Ti2Sc4MgCu4S12 [R-3m, rhombohedral] by r²SCAN (remark: the magnetic order is undecided) => magnetic moment 0.06 μB per atom
Y2CoTi2N5 [Cm] by r²SCAN => magnetic moment 0.00 μB per atom